Calculations on a neutral missing hydrogen atom (site 4 of 4) in ZnN2H4Te (P2_1, No. 4) (32-atom host supercell) with PBEsol yield a calculated HOMO-LUMO energy gap ΔE_HL of 0.352 eV.

Calculations on RbSnCl3 (rubidium tin trichloride) (Amm2, No. 38) with HISS yield a calculated lowest direct bandgap of 1.392 eV and a reciprocal of the direction-averaged inverse hole effective mass of 0.113 m_0.

With rev-vdW-DF2, we obtain for gallium on the titanium site in NiAs-type titanium monoselenide (P6_3/mmc, No. 194) (1 of 18 replaced) an average DOS within approximately ±0.4 eV of the Fermi level of 0.784 states/eV per atom.

With r2SCAN, we obtain for Ca2CoO3 (Immm) a total magnetic moment per atom of 0.17 μB/atom.